Calculated properties

[PBEsol] MoTiSiC3 (space group P3m1): DOS within ~0.2 eV of EF = 0.435 states/eV per atom
[LDA] Sc3Rh2Pt (space group P4/mmm, No. 123): formation energy = -1.09 eV per atom
[r2SCAN] Y4BSeS2 (space group Imma, No. 74), Imma-ordered, unlike-pair fraction 46%: average volume per atom = 21.7 A^3/atom
[r2SCAN] CoIrAl2 (space group I4/mmm, No. 139), keeping the CoNiAl2 lattice: nearest-neighbor distance averaged over all atoms = 2.461 Å, ⟨d⟩ from the Ir site to its 8 NNs = 2.464 Å